PBEsol predicts that HgGa4P4Te (R3m) (-3.6% (0001) biaxial strain, out-of-plane dimension fixed) has a calculated energy gap of 0.00 eV.

PBEsol gives Mg2Hg5S7 (R3m) (sheared by +4.5% between the [0001] and [1-100] axes) (remark: doubtful: the gap is so narrow that the bands may be crossed or inverted) a calculated energy gap of 0.06 eV.